Calculated properties

* Pd3PtSe8 (space group R-3): DFT-PBEsol calculated band gap 0.00 eV
* TaAu5 (space group P-62m): r2SCAN+SOC density of states within about 0.2 eV of the Fermi level 0.345 states/eV per atom
* Y3Zn2Ga4 (space group C2/m), Cd_{Ga} (next to 2 Ga and 1 Zn), 1 out of 12: DFT-r2SCAN substitution energy 0.82 eV
* Ba2TiS3Se (space group Immm): DFT-PBEsol formation energy -1.80 eV/atom
* Pt4CuSn (space group C2/m): r2SCAN+D3(BJ) formation energy -0.24 eV/atom
* Sc3Ni7P4 (space group C2/m), neutral V_{Ni} (site 4 of 4), 28-atom supercell, referenced to the pure elements: DFT-PBEsol formation energy 1.49 eV
* BaCaCdAsBi(100) (space group Cmc21), thickness t = 9.1 Å: DFT-PBEsol electron affinity 3.16 eV
* NaSr4B3N6 (space group Im-3m), neutral B_{i}, 28-atom supercell, referenced to the pure elements: PET-OMat-S (machine-learned potential) formation energy 3.13 eV
* TaWS2Se2 (space group Cm), sheet, 1 layer: r2SCAN+SOC (remark: doubtful: it includes the strain energy of another functional's geometry) formation energy -0.88 eV/atom
* TaNbMoP3(010) (space group Cm), thickness t = 9.8 Å: DFT-PBEsol surface energy 2.71 J/m2
* MgSnSi2O6 (space group R3): HSE06+D3 volume 13.1 Å³/atom
* Y8GaAl2 (space group P-1), neutral Ga_{i}, 33-atom supercell, referenced to the pure elements: rev-vdW-DF2 (remark: doubtful: it includes the strain energy of another functional's geometry) formation energy -0.67 eV
* BaO8Cl2 (space group Fddd), neutral V_{O} (2-fold site), supercell of 44 atoms: HSE12s calculated widest gap near the Fermi level 7.744 eV, calculated gap between filled and empty levels 7.744 eV
* Ti2Co2Cu2GaAl (space group P-4m2), neutral Ti vacancy (site 1 of 2), 32-atom cell: r2SCAN+SOC density of states within about 0.4 eV of the Fermi level 0.715 states/eV per atom
* MgYAuAg, (110) film, film thickness ~7 Å: DFT (LDA) work function 3.23 eV
* TiS3 (space group P21/m): GW (G0W0 from r2SCAN) calculated widest gap near the Fermi level 1.118 eV, calculated gap between filled and empty levels 1.118 eV; vs experiment: band gap 1.3 eV
* Sc5In2AlN8 (space group C222): DFT-r2SCAN lattice constant a 6.364 Å, lattice constant b 8.963 Å, lattice constant c 6.370 Å
* TiTa2W5 (space group I4/mmm), Mn substituting for Ti, 1 in 4: MACE-MPA-0 (machine-learned potential) substitution energy 0.59 eV
* MnCuGa(11-20) (space group P-6m2), thickness t = 6.1 Å: BEEF-vdW net magnetic moment 1.14 μB/atom
* Cu3Au-type PtCu3, Ga_{Pt}, 1 out of 8: DFT-r2SCAN lattice constant a 3.679 Å, mean distance from the doped site to its 12 nearest neighbours 2.587 Å, change in volume per atom -0.355 %
* Ba2Pt3PdZn4 (space group P-4m2), neutral Zn_{Pt} (4-fold site), 30-atom supercell, referenced to the pure elements: OFR2 (remark: doubtful: it includes the strain energy of another functional's geometry) formation energy 1.16 eV
* Mg2Zn3Se2Te3 (space group R3m): MACE-MPA-0+D3(BJ) (machine-learned potential) (remark: without LO-TO splitting) highest zone-center phonon frequency 309 cm-1
* Lu2Ge2O7(110) (space group C2/m), thickness t = 16.1 Å: DFT-PBEsol surface energy 0.99 J/m2
* Sr2GeO4 (space group P21/c), Si substituting for O (site 3 of 4), 1 in 16: HSEsol calculated widest gap near the Fermi level 2.092 eV, calculated gap between filled and empty levels 2.092 eV